Computed values

At the HSE06 level, HgZnSe$_{2}$ (#156) (at 3 GPa) shows a calculated smallest direct gap of 0.690 eV.
At the LDA level, HfRuN (#6) shows a D(E) averaged from about 0.4 eV below to about 0.4 eV above E$_{F}$ of 0.585 states/eV per atom.
At the Stillinger-Weber (force field) level, CdZnHg$_{2}$Te$_{4}$ (#111) (+3% uniaxial strain along [001], other dimensions held) (remark: without LO-TO splitting) shows a top zone-centre optical mode of 242 1/cm.
According to PBEsol, 2H-SiC (#186) (+0.75% biaxial strain in the (10-10) plane) has a total energy per atom referenced to zero strain of 1.944 meV/atom and an average in-plane stress (σ$_{xx}$ + σ$_{yy}$)/2 (tensile > 0) of 4.045 GPa.